Calculated properties

Compound	Symmetry	Case	Theory	Distance from the Rh atom to its nearest neighbour, As (charge +2) [Å]	Displacement of the Rh atom from the lattice site (charge +2) [Å]	Distance from the Rh atom to its nearest neighbour, As (charge +1) [Å]	Displacement of the Rh atom from the lattice site (charge +1) [Å]	Distance from the Rh atom to its nearest neighbour, As (charge 0) [Å]	Displacement of the Rh atom from the lattice site (charge 0) [Å]
InAl3As4	P-43m	Rh on In's site, an ordered alloy	DD-RSH-CAM	2.37	0.03	2.39	0.07	2.43	0.01